amorphous InGaZnO$_{4}$ generated with a cooling rate of 3 K/ps, O atom (bonded to 2 In and 2 Zn at 1.97 to 2.19 Å), defect-free, melt-quenched sample 7 by r²SCAN (remark: such values missed their lab check; a learned potential made the glass) => C_Q(¹⁷O) 2.80 MHz, EFG tensor asymmetry 0.32
amorphous oxide of Ga and Zn in the atomic ratio 2:1, O atom (bonded to 3 Ga; 3.06 Å from the defect) at an O vacancy holding two H (charge +2; as one H on metal and a hydroxyl; the missing O was bonded to 3 Ga; nearest metals Ga at 1.6 Å, Ga at 2.0 Å, Ga at 2.3 Å, Zn at 3.1 Å and Ga at 3.2 Å) by HSE06 on r²SCAN geometries (remark: such values missed their lab check; a learned potential made the glass) => C_Q(¹⁷O) 6.74 MHz